- orthorhombic lanthanum tantalate, under biaxial strain of -3.6% in the (010) plane, other dimensions fixed: PBEsol E_strained − E_unstrained 55.23 meV/atom, average of the two in-plane principal stresses (tension taken as positive) -19.85 GPa
- palladium, uniaxial strain ∥ [111]: +0.8%: EAM (force field) E_strained − E_unstrained 0.512 meV/atom, σ_uniaxial (tensile > 0) 1.398 GPa
- RbBrF2 (P6_3/mmc, #194), -1% biaxial strain parallel to (0001): r2SCAN E_strained − E_unstrained 0.315 meV/atom, average of the two in-plane principal stresses (tension taken as positive) -0.186 GPa
- gallium antimonide, under biaxial strain of +2% in the (001) plane, other dimensions fixed: r2SCAN+D4 E_strained − E_unstrained 8.493 meV/atom, average of the two in-plane principal stresses (tension taken as positive) 2.287 GPa